{"formula": "H/Si(111) at 1 ML on top Si sites with 5.2 H atoms per nm² swapped for Br", "case": "one impact of a neutral 25 eV Ar atom, incident along the normal, aimed at a point 0.1 Å from the highest Si atom, on a line that passes 0.11 Å from H 1.5 Å above the top and 0.10 Å from Si at the top, slab at 0 K, depths below the host's highest atom, negative above it", "xc": "r2SCAN molecular dynamics", "remark": "one trajectory, not a mean", "lattice kinetic energy of the slab at time 1.2 fs [eV]": 0.00, "lattice kinetic energy of the slab at time 7.1 fs [eV]": 0.00, "lattice kinetic energy of the slab at time 13 fs [eV]": 0.04, "lattice kinetic energy of the slab at time 19 fs [eV]": 0.51, "lattice kinetic energy of the slab at time 22.1 fs [eV]": 2.50, "lattice kinetic energy of the slab at time 26.5 fs [eV]": 9.13}
{"formula": "clean Ru(0001)", "case": "one impact of a neutral 50 eV Ar atom, incident along the normal, aimed at a point 0.1 Å from the middle of the widest gap between the top atoms, on a line that passes 1.46 Å from Ru at the top and 1.58 Å from Ru at the top, slab at 0 K, depths below the host's highest atom, negative above it", "xc": "r2SCAN molecular dynamics", "remark": "one trajectory, not a mean", "lattice kinetic energy of the slab at time 185.6 fs [eV]": 12.61, "lattice kinetic energy of the slab at time 687.6 fs [eV]": 7.87}